{"formula": "single gas-phase pair of neutral Ti and Kr atoms", "case": "lowest electronic state found, relative to the separate atoms", "xc": "scalar-relativistic MP2", "remark": "not checked against measurements", "interatomic potential at 0.9 Å [eV]": 199.0, "interatomic potential at 1 Å [eV]": 129.1, "interatomic potential at 1.1 Å [eV]": 87.02, "interatomic potential at 1.2 Å [eV]": 59.28, "interatomic potential at 1.3 Å [eV]": 40.49, "interatomic potential at 1.4 Å [eV]": 27.92}
{"formula": "neutral Ti atom interacting with a second neutral Ti atom in vacuum", "case": "lowest electronic state found, relative to the separate atoms", "xc": "scalar-relativistic r2SCAN", "remark": "not checked against measurements", "interatomic potential at 0.5 Å [eV]": 941.4, "interatomic potential at 0.6 Å [eV]": 535.6, "interatomic potential at 0.7 Å [eV]": 291.6}
{"formula": "single gas-phase pair of neutral Na and As atoms", "case": "lowest electronic state found, relative to the separate atoms", "xc": "scalar-relativistic PBE0", "remark": "not checked against measurements", "interatomic potential at 1.8 Å [eV]": 3.061, "interatomic potential at 2 Å [eV]": 0.996, "interatomic potential at 2.2 Å [eV]": -0.335, "interatomic potential at 2.4 Å [eV]": -0.979}
{"formula": "single gas-phase pair of neutral K and Cr atoms", "case": "lowest electronic state found, relative to the separate atoms", "xc": "scalar-relativistic ωB97M-V", "remark": "not checked against measurements", "interatomic potential at 0.2 Å [eV]": 8742.0, "interatomic potential at 0.25 Å [eV]": 5498.0, "interatomic potential at 0.3 Å [eV]": 3603.9, "interatomic potential at 0.35 Å [eV]": 2442.0, "interatomic potential at 0.4 Å [eV]": 1701.0, "interatomic potential at 0.45 Å [eV]": 1224.2}
{"formula": "neutral W atom interacting with a second neutral W atom in vacuum", "case": "lowest electronic state found, relative to the separate atoms", "xc": "scalar-relativistic Hartree-Fock", "remark": "not checked against measurements", "interatomic potential at 1 Å [eV]": 268.8}
{"formula": "an isolated pair of neutral Rb and Sn atoms", "case": "lowest electronic state found, relative to the separate atoms", "xc": "scalar-relativistic MP2", "remark": "not checked against measurements", "interatomic potential at 0.4 Å [eV]": 5232.2, "interatomic potential at 0.45 Å [eV]": 3695.6, "interatomic potential at 0.5 Å [eV]": 2698.4, "interatomic potential at 0.6 Å [eV]": 1553.8, "interatomic potential at 0.7 Å [eV]": 941.3, "interatomic potential at 0.8 Å [eV]": 571.9}
{"formula": "single gas-phase pair of neutral In and Pt atoms", "case": "lowest electronic state found, relative to the separate atoms", "xc": "scalar-relativistic r2SCAN", "remark": "not checked against measurements; lacks spin-orbit coupling, which matters here", "interatomic potential at 1.1 Å [eV]": 195.0, "interatomic potential at 1.2 Å [eV]": 125.8, "interatomic potential at 1.3 Å [eV]": 81.26, "interatomic potential at 1.4 Å [eV]": 51.68, "interatomic potential at 1.5 Å [eV]": 31.97, "interatomic potential at 1.6 Å [eV]": 19.04}
{"formula": "single gas-phase pair of neutral Ne and Ta atoms", "case": "lowest electronic state found, relative to the separate atoms", "xc": "scalar-relativistic MP2", "remark": "not checked against measurements", "interatomic potential at 0.6 Å [eV]": 574.1, "interatomic potential at 0.7 Å [eV]": 323.1}
{"formula": "single gas-phase pair of neutral Ca and As atoms", "case": "lowest electronic state found, relative to the separate atoms", "xc": "scalar-relativistic MP2", "remark": "not checked against measurements", "interatomic potential at 1.1 Å [eV]": 75.46, "interatomic potential at 1.2 Å [eV]": 49.64, "interatomic potential at 1.3 Å [eV]": 32.99, "interatomic potential at 1.4 Å [eV]": 22.26, "interatomic potential at 1.5 Å [eV]": 15.25, "interatomic potential at 1.6 Å [eV]": 10.54}
{"formula": "single gas-phase pair of neutral Re and Au atoms", "case": "lowest electronic state found, relative to the separate atoms", "xc": "scalar-relativistic MP2", "remark": "not checked against measurements; lacks spin-orbit coupling, which matters here", "interatomic potential at 2 Å [eV]": 1.588, "interatomic potential at 2.2 Å [eV]": -1.032, "interatomic potential at 2.4 Å [eV]": -1.942}
{"formula": "single gas-phase pair of neutral Xe and Tl atoms", "case": "lowest electronic state found, relative to the separate atoms", "xc": "scalar-relativistic PBE0", "remark": "not checked against measurements; lacks spin-orbit coupling, which matters here", "interatomic potential at 3.25 Å [eV]": 0.073, "interatomic potential at 3.5 Å [eV]": -0.002}
{"formula": "single gas-phase pair of neutral Li and Nb atoms", "case": "lowest electronic state found, relative to the separate atoms", "xc": "scalar-relativistic PBE0", "remark": "not checked against measurements", "interatomic potential at 0.1 Å [eV]": 8466.2, "interatomic potential at 0.125 Å [eV]": 5850.0, "interatomic potential at 0.15 Å [eV]": 4231.8, "interatomic potential at 0.2 Å [eV]": 2460.6, "interatomic potential at 0.25 Å [eV]": 1593.7, "interatomic potential at 0.3 Å [eV]": 1101.5}
{"formula": "an isolated pair of neutral Kr and Tl atoms", "case": "lowest electronic state found, relative to the separate atoms", "xc": "scalar-relativistic Hartree-Fock", "remark": "not checked against measurements; lacks spin-orbit coupling, which matters here", "interatomic potential at 1.1 Å [eV]": 172.4, "interatomic potential at 1.2 Å [eV]": 115.3, "interatomic potential at 1.3 Å [eV]": 78.74, "interatomic potential at 1.4 Å [eV]": 54.69, "interatomic potential at 1.5 Å [eV]": 38.46, "interatomic potential at 1.6 Å [eV]": 27.31}
{"formula": "single gas-phase pair of neutral Ca and Ta atoms", "case": "lowest electronic state found, relative to the separate atoms", "xc": "scalar-relativistic MP2", "remark": "not checked against measurements", "interatomic potential at 0.4 Å [eV]": 3815.6, "interatomic potential at 0.45 Å [eV]": 2663.1, "interatomic potential at 0.5 Å [eV]": 1902.9, "interatomic potential at 0.6 Å [eV]": 1044.0, "interatomic potential at 0.7 Å [eV]": 609.4, "interatomic potential at 0.8 Å [eV]": 363.3}
{"formula": "single gas-phase pair of neutral Ga and Se atoms", "case": "lowest electronic state found, relative to the separate atoms", "xc": "scalar-relativistic r2SCAN", "remark": "not checked against measurements", "interatomic potential at 2 Å [eV]": -3.148}
{"formula": "single gas-phase pair of neutral Se and Ag atoms", "case": "lowest electronic state found, relative to the separate atoms", "xc": "scalar-relativistic CCSD(T)", "remark": "not checked against measurements", "interatomic potential at 0.45 Å [eV]": 3290.3, "interatomic potential at 0.5 Å [eV]": 2341.4, "interatomic potential at 0.6 Å [eV]": 1282.3, "interatomic potential at 0.7 Å [eV]": 763.2, "interatomic potential at 0.8 Å [eV]": 471.2, "interatomic potential at 0.9 Å [eV]": 291.2}
{"formula": "an isolated pair of neutral F and Na atoms", "case": "lowest electronic state found, relative to the separate atoms", "xc": "scalar-relativistic PBE0", "remark": "not checked against measurements", "interatomic potential at 0.8 Å [eV]": 58.08, "interatomic potential at 0.9 Å [eV]": 41.14, "interatomic potential at 1 Å [eV]": 27.00, "interatomic potential at 1.1 Å [eV]": 16.09, "interatomic potential at 1.2 Å [eV]": 8.034, "interatomic potential at 1.3 Å [eV]": 2.798}
{"formula": "single gas-phase pair of neutral Sc and Cs atoms", "case": "lowest electronic state found, relative to the separate atoms", "xc": "scalar-relativistic PBE0", "remark": "not checked against measurements", "interatomic potential at 1.2 Å [eV]": 88.75, "interatomic potential at 1.3 Å [eV]": 62.84, "interatomic potential at 1.4 Å [eV]": 44.73, "interatomic potential at 1.5 Å [eV]": 31.75, "interatomic potential at 1.6 Å [eV]": 22.52, "interatomic potential at 1.8 Å [eV]": 11.20}
{"formula": "an isolated pair of neutral H and Fe atoms", "case": "lowest electronic state found, relative to the separate atoms", "xc": "scalar-relativistic ωB97M-V", "remark": "not checked against measurements", "interatomic potential at 1.2 Å [eV]": -0.846, "interatomic potential at 1.3 Å [eV]": -1.557}
{"formula": "single gas-phase pair of neutral N and Kr atoms", "case": "lowest electronic state found, relative to the separate atoms", "xc": "scalar-relativistic Hartree-Fock", "remark": "not checked against measurements", "interatomic potential at 0.125 Å [eV]": 11783.7, "interatomic potential at 0.15 Å [eV]": 8486.5, "interatomic potential at 0.2 Å [eV]": 4900.0, "interatomic potential at 0.25 Å [eV]": 3164.6, "interatomic potential at 0.3 Å [eV]": 2138.7, "interatomic potential at 0.35 Å [eV]": 1466.3}
{"formula": "an isolated pair of neutral Na and Nb atoms", "case": "lowest electronic state found, relative to the separate atoms", "xc": "scalar-relativistic CCSD(T)", "remark": "not checked against measurements; less sure, as one determinant describes the pair poorly", "interatomic potential at 1.6 Å [eV]": 7.522, "interatomic potential at 1.8 Å [eV]": 3.509, "interatomic potential at 2 Å [eV]": 1.604, "interatomic potential at 2.2 Å [eV]": 0.309, "interatomic potential at 2.4 Å [eV]": -0.416, "interatomic potential at 2.6 Å [eV]": -0.791}
{"formula": "single gas-phase pair of neutral Zn and Sr atoms", "case": "lowest electronic state found, relative to the separate atoms", "xc": "scalar-relativistic Hartree-Fock", "remark": "not checked against measurements", "interatomic potential at 0.25 Å [eV]": 11535.2, "interatomic potential at 0.3 Å [eV]": 7448.7, "interatomic potential at 0.35 Å [eV]": 4975.4, "interatomic potential at 0.4 Å [eV]": 3483.5, "interatomic potential at 0.45 Å [eV]": 2487.3, "interatomic potential at 0.5 Å [eV]": 1816.1}
{"formula": "single gas-phase pair of neutral Kr and Xe atoms", "case": "lowest electronic state found, relative to the separate atoms", "xc": "scalar-relativistic r2SCAN", "remark": "this method missed its lab check on noble gases' repulsion below 80 eV", "interatomic potential at 2.2 Å [eV]": 6.924, "interatomic potential at 2.4 Å [eV]": 3.880, "interatomic potential at 2.6 Å [eV]": 2.130, "interatomic potential at 2.8 Å [eV]": 1.141, "interatomic potential at 3 Å [eV]": 0.591, "interatomic potential at 3.25 Å [eV]": 0.244}
{"formula": "an isolated pair of neutral Al and Os atoms", "case": "lowest electronic state found, relative to the separate atoms", "xc": "scalar-relativistic r2SCAN", "remark": "not checked against measurements", "interatomic potential at 0.6 Å [eV]": 780.2, "interatomic potential at 0.7 Å [eV]": 459.7, "interatomic potential at 0.8 Å [eV]": 283.6}